Formula, Symmetry, System, Theory, Remark, Result
ordered In1.5Al1.5N2As, "Cm, monoclinic", -, r2SCAN, -, density of states within about 0.4 eV of the Fermi energy 0.070 states/eV per atom
Pt2PdGe, Fmmm, "Ag substituting for Pt (13-fold site), 1 in 16", PBEsol, -, density of states within about 0.4 eV of the Fermi energy 0.324 states/eV per atom
Y-Ru-Rh compound Y4Ru3Rh, "P4/mmm, tetragonal", -, HSE06, -, density of states within about 0.4 eV of the Fermi energy 0.468 states/eV per atom
Sr-Mg-Au-Ga compound SrMgAu2Ga2, "P-3m1, trigonal", "Sn_Mg center, site fraction 1/9", PBEsol, -, density of states within about 0.4 eV of the Fermi energy 0.392 states/eV per atom
La-Mn-Ir compound La2MnIr3, "R-3m, rhombohedral", -, r2SCAN, -, density of states within about 0.4 eV of the Fermi energy 0.643 states/eV per atom; electron spin polarization in an energy window around E_F -6.76 %; maximum local spin moment 3.706 Bohr magnetons
calcium magnesium palladium antimonide Ca2MgPd4Sb3, "P-4m2, tetragonal", -, SG4, -, density of states within about 0.4 eV of the Fermi energy 0.478 states/eV per atom
Pt-Zn compound Pt5Zn, "P4/mmm, tetragonal", -, PBEsol, -, density of states within about 0.4 eV of the Fermi energy 1.064 states/eV per atom
iridium boride Ir2B3, "P6_3/mmc, hexagonal", "neutral He_i center, 70 atoms per supercell", PBEsol, "doubtful: the cells may differ in a second way, such as a distortion that only some of them made, so their differences needn't come from the stated change", density of states within about 0.4 eV of the Fermi energy 0.228 states/eV per atom